Simulation summary

- Sc5As4Se [Immm], (010) surface plane, 8.1 Å thick layer: rev-vdW-DF2 work function Φ 4.0 eV